* AlN(0001) with 75% of the surface Al atoms terminated by OH and 25% by H2O, after replacement of 9.0 OH/nm² with Br, 1.00 nm² cell: r²SCAN+rVV10 (remark: a rebuilt layer, which a real surface needn't reach; from a provisional projection; the polar slab has an unscreened field; the starting surface has a lower form) ⟨ICOHP⟩ of Br–Al bonds, added Br bound to 1 Al -6.62 eV, mean BO(Br–Al) by ICOBI, added Br bonded to 1 Al 0.88